First-principles data

- WSi₃C₄ in Cm, No. 8: PET-OMAD-S (machine-learned potential) compression modulus 212 GPa
- (111)-oriented Cs₂CeI₆ surface in Fm3̄m, No. 225, d_slab = 13.6 Å: r2SCAN meta-GGA ionization energy 6.05 eV
- BaCu₂O₂ in I4₁/amd, No. 141, Cs_Ba center, 1/6 substitution: DFT (PBEsol) (remark: doubtful: it includes the strain energy of another functional's geometry) substitution energy E_sub 2.65 eV
- Y₂Ru₃RhSi₄ in P4̄m2, No. 115, neutral Rh_Ru center (site 3 of 3), 30 atoms per supercell: optPBE-vdW D(E) averaged from about 0.4 eV below to about 0.4 eV above E_F 0.437 states/eV per atom